First-principles data

Compound & Case & Functional & Remark & Result \\
\hline
a-Ta$_{0.75}$P$_{0.25}$ & - & r2SCAN & a learned potential made the glass; not converged & thermopower at 300 K -1.7 μV/K \\
melt-quenched amorphous SiO$_{2}$-La$_{2}$O$_{3}$-TiO$_{2}$-B$_{2}$O$_{3}$ (18.2 mol% La$_{2}$O$_{3}$, 12.1 mol% TiO$_{2}$ and 3 mol% B$_{2}$O$_{3}$, balance SiO$_{2}$) & - & r²SCAN+rVV10 & a learned potential made the glass & electronic dielectric constant 3.04; static dielectric constant 10.9 \\
melt-quenched amorphous C$_{0.93}$H$_{0.07}$ (density 2.508 g/cm³) & - & r²SCAN+rVV10 & a learned potential made the glass; this method failed its lab check; its conductivities tend to be low & Allen-Feldman thermal conductivity (100 K) 0.441 W/(m K); Allen-Feldman thermal conductivity (150 K) 0.822 W/(m K); Allen-Feldman thermal conductivity (200 K) 1.20 W/(m K); Allen-Feldman thermal conductivity (250 K) 1.55 W/(m K); Allen-Feldman thermal conductivity (400 K) 2.28 W/(m K); Allen-Feldman thermal conductivity (500 K) 2.57 W/(m K) \\
amorphous La59Hf41 oxynitride with 28% N & - & r²SCAN+rVV10 & a learned potential made the glass & density 7.54 g/cm³ \\
melt-quenched amorphous N$_{0.5714}$Si$_{0.4286}$ & interstitial N, mean value for the sites sampled & r2SCAN & the same calculation in HSE06 failed its lab check in oxides; a learned potential made the glass & transition level above valence band (+1/0) 0.12 eV; transition level above valence band (0/-1) 0.78 eV; transition level above valence band (-1/-2) 1.95 eV; transition level above valence band (-2/-3) 1.77 eV; transition level above valence band (+1/-1) 0.45 eV; transition level above valence band (-1/-3) 1.86 eV \\
melt-quenched amorphous SiO$_{2}$-Al$_{2}$O$_{3}$-TiO$_{2}$-P$_{2}$O$_{5}$ (27.8 mol% TiO$_{2}$, 22.2 mol% Al$_{2}$O$_{3}$ and 4.4 mol% P$_{2}$O$_{5}$, balance SiO$_{2}$) & - & r²SCAN+rVV10 & a learned potential made the glass & density 2.79 g/cm³ \\
amorphous SiO2 & F on O's site, mean over sites, Fermi level at the valence band's top, against F2 molecules and O2 molecules & HSE06 & this method failed its lab check; a learned potential made the glass; HSE06 spreads holes too much in silica & formation energy (charge +1) -2.37 eV; formation energy (charge 0) 2.36 eV; formation energy (charge -1) 7.42 eV \\
melt-quenched amorphous C$_{0.62}$H$_{0.21}$Si$_{0.17}$ (density 2.788 g/cm³) & - & r²SCAN+rVV10 & a learned potential made the glass; the glass is under strong stress; this method failed its lab check; its conductivities tend to be low & Allen-Feldman thermal conductivity at 300 K 1.22 W/(m K); thermal diffusivity at 300 K 0.571 mm²/s \\